Task: estimate the r2SCAN with HSE06 band edges result for interstitial Cr in monoclinic ZrO2 (space group P21/c) (in the growth that favours it most) (remark: further charges may be stable).
Answer: formation energy with the Fermi level at midgap 0.68 eV

Task: estimate the r2SCAN with HSE06 band edges result for Th₂NaK₃O₆ (space group C2/c).
Answer: p-type pinning level above the valence band edge 1.02 eV and depth of the n-type pinning level below E_C 0.88 eV

Task: estimate the r²SCAN result for a small electron polaron in Y₆TeO₁₂ (space group R3̄).
Answer: polaron binding energy 1.07 eV, trap level below the conduction band edge 2.52 eV and distortion energy E_dist 1.45 eV

Task: estimate the r²SCAN result for the O-vacancy pair (ON–VN) in hexagonal gallium nitride.
Answer: (+2/+4) charge transition level above the VBM -0.55 eV, (+1/+2) charge transition level above the VBM 1.82 eV and (0/+1) charge transition level above the VBM 1.97 eV

Task: estimate the r²SCAN result for Mn as a dilute alloying solute in ScSbSe (space group P4/nmm) (remark: it replaces Sc; with a chemical potential of -2.24 eV for the replaced atom).
Answer: E_sol relative to the pure solute element -0.10 eV

Q: What does HSE give for a vacancy of Sb next to interstitial H in zinc-blende GaSb (space group F-43m) (remark: v_Sb–H_i can rearrange into a lower defect)?
A: The magnetic moment (q = +2) is 0 μ_B and the magnetic moment (q = 0) is 0 μ_B.

Task: estimate the HSE result for the (0001) surface plane of RhNiF₆ (space group R3̄) (terminated by 3 F over Rh, from the bulk band edges).
Answer: EA 8.33 eV

Task: estimate the r²SCAN result for the (112̄4) surface plane of PbCuPr (space group P6₃/mmc) (terminated by PbCuPr over PbCuPr).
Answer: isotropic surface stress f (tensile positive) 0.7 N/m